[r2SCAN0] MnSrTeO6 (P312), neutral interstitial O, cell size N_atoms = 27: computed largest energy gap near the Fermi level = 3.865 eV, computed energy separation between the highest filled and lowest empty states = 3.865 eV, net spin magnetisation per cell = 9 μ_B, largest on-site spin moment = 2.804 μ_B
[DFT-PBEsol] δ-SrSiO3: computed largest energy gap near the Fermi level = 4.494 eV, computed energy separation between the highest filled and lowest empty states = 4.494 eV
[DFT-r2SCAN] Ti3Sr2BaO9 (P4/mmm), neutral vacancy on the O sublattice (site 4 of 4), cell size N_atoms = 30 (remark: doubtful: the moment doesn't fit the electron count, so bands are partly filled on this k-mesh): computed largest energy gap near the Fermi level = 1.509 eV, computed energy separation between the highest filled and lowest empty states = 0.000 eV
[DFT-HSE06] CdIn2SeTe3 (P1): computed largest energy gap near the Fermi level = 1.694 eV, computed energy separation between the highest filled and lowest empty states = 1.694 eV
[DFT-HSE06] Rb2MnSe2 (Ibam), K substituting for Rb, 1 in 12 (remark: not the ground state): computed largest energy gap near the Fermi level = 2.507 eV, computed energy separation between the highest filled and lowest empty states = 2.507 eV, net spin magnetisation per cell = 30 μ_B, largest on-site spin moment = 4.543 μ_B
[OFR2] AlSCl (P21/m), neutral S-on-Cl antisite, 48-atom cell: computed largest energy gap near the Fermi level = 2.240 eV, computed energy separation between the highest filled and lowest empty states = 0.831 eV
[DSH+SOC] SnCdCs2Cl6 (Fm-3m), Br at the Cl position, 1 of 18 replaced: computed largest energy gap near the Fermi level = 3.667 eV, computed energy separation between the highest filled and lowest empty states = 3.667 eV
[DFT-PBEsol] Ga2Sc2GeO8 (C2/m), neutral vacancy on the O sublattice (next to 3 Ga and 1 Sc), cell size N_atoms = 26: computed largest energy gap near the Fermi level = 2.026 eV, computed energy separation between the highest filled and lowest empty states = 2.026 eV
[DFT-PBEsol] C (Fd-3m), Sb substituting for C, 1 in 32: computed largest energy gap near the Fermi level = 3.369 eV, computed energy separation between the highest filled and lowest empty states = 0.000 eV [observed: undoped C (diamond, Fd-3m): band gap 5.33 eV (298 K)]
[TASK] ZnHgMg2S4 (R3m), Se at the S position (next to 4 Mg), 25% Se-doped: computed largest energy gap near the Fermi level = 2.254 eV, computed energy separation between the highest filled and lowest empty states = 2.254 eV
[DFT-PBEsol] K3CuC4N4 (R3c), neutral N vacancy (site 1 of 2), 24-atom cell (remark: doubtful): computed largest energy gap near the Fermi level = 1.143 eV
[r2SCAN+rVV10] AlSc3O6 (R-3), Br at the O position (site 2 of 2), 1 of 24 replaced: computed largest energy gap near the Fermi level = 4.073 eV, computed energy separation between the highest filled and lowest empty states = 0.411 eV
[WC] tetragonal zircon BiVO4 (I41/amd): computed largest energy gap near the Fermi level = 2.672 eV, computed energy separation between the highest filled and lowest empty states = 2.672 eV
[DFT (LDA)] Hf2SSe3, As substituting for S in a sheet, 25% As: computed largest energy gap near the Fermi level = 0.488 eV, computed energy separation between the highest filled and lowest empty states = 0.000 eV
[r2SCAN+D3(BJ)-ATM] ZrHf2S3Se3 (P31m): computed largest energy gap near the Fermi level = 0.975 eV, computed energy separation between the highest filled and lowest empty states = 0.975 eV
[DD-r2SCANH] CdGeO3 perovskite (Pnma), Si at the Ge position, 1 of 8 replaced: computed largest energy gap near the Fermi level = 3.984 eV, computed energy separation between the highest filled and lowest empty states = 3.984 eV
[TASK] Pb2SnS2Te (P-3m1): computed largest energy gap near the Fermi level = 0.969 eV, computed energy separation between the highest filled and lowest empty states = 0.969 eV
[DFT-HSE06] scheelite-type WBaO4 (I41/a), Bi at the W position, 1 of 4 replaced: computed largest energy gap near the Fermi level = 2.865 eV, computed energy separation between the highest filled and lowest empty states = 0.252 eV, net spin magnetisation per cell = 1 μ_B, largest on-site spin moment = 0.429 μ_B
[r2SCAN+rVV10] SrB2PtO6 (R-3), Ga substituting for B, 1 in 8: computed largest energy gap near the Fermi level = 2.371 eV, computed energy separation between the highest filled and lowest empty states = 2.371 eV
[TPSSh] In3Sc3Y2N8 (P-4m2): computed largest energy gap near the Fermi level = 0.978 eV, computed energy separation between the highest filled and lowest empty states = 0.978 eV
[DFT-PBEsol] Pb3SSe2 (P21/m), neutral vacancy on the Pb sublattice (next to 3 S and 3 Se), cell size N_atoms = 24: computed largest energy gap near the Fermi level = 0.356 eV, computed energy separation between the highest filled and lowest empty states = 0.000 eV
[HISS] Al3Sc4N7 (Cm): computed largest energy gap near the Fermi level = 2.244 eV, computed energy separation between the highest filled and lowest empty states = 2.244 eV
[DD-r2SCANH] AlGa3InN5 (R3m), neutral antisite In on the Ga sublattice (site 3 of 3), cell size N_atoms = 40: computed largest energy gap near the Fermi level = 2.446 eV, computed energy separation between the highest filled and lowest empty states = 2.446 eV
[DFT-HSE06] PbBa2B6O12 (R-3), neutral antisite Pb on the Ba sublattice, cell size N_atoms = 42: computed largest energy gap near the Fermi level = 4.858 eV, computed energy separation between the highest filled and lowest empty states = 4.858 eV
[DD-r2SCANH] AlLuO3 (Imma): computed largest energy gap near the Fermi level = 7.508 eV, computed energy separation between the highest filled and lowest empty states = 7.508 eV
[RS-DDH] ZnN4H8Cl2 (C2/m), Se at the Cl position, 1 of 6 replaced: computed largest energy gap near the Fermi level = 3.287 eV, computed energy separation between the highest filled and lowest empty states = 2.965 eV, net spin magnetisation per cell = 1 μ_B, largest on-site spin moment = 0.610 μ_B
[DFT-HSE06] ilmenite-type CuVO3 (R-3), Sb substituting for Cu, 1 in 8 (remark: doubtful): computed largest energy gap near the Fermi level = 0.521 eV, computed energy separation between the highest filled and lowest empty states = 0.000 eV
[HSE06+D3(BJ)] TiN3Cl3 (P-1), Te at the Cl position (site 2 of 3), 1 of 12 replaced: computed largest energy gap near the Fermi level = 1.447 eV, computed energy separation between the highest filled and lowest empty states = 1.447 eV, net spin magnetisation per cell = 1 μ_B, largest on-site spin moment = 0.607 μ_B
[DFT-HSE06] CdPb4S5 (Immm), neutral interstitial Pb, cell size N_atoms = 30: computed largest energy gap near the Fermi level = 0.597 eV, computed energy separation between the highest filled and lowest empty states = 0.597 eV
[r2SCAN+D3(BJ)] Sr3TiO5 (I4/mcm), V substituting for Ti, 1 in 4 (remark: doubtful): computed largest energy gap near the Fermi level = 1.896 eV
[r2SCAN+D3(BJ)] MoW3S6Se2 (Imm2): computed largest energy gap near the Fermi level = 0.869 eV, computed energy separation between the highest filled and lowest empty states = 0.869 eV
[DFT (LDA)] β-SeO2, H at the O position (site 3 of 3), 1 of 16 replaced: computed largest energy gap near the Fermi level = 1.371 eV, computed energy separation between the highest filled and lowest empty states = 0.124 eV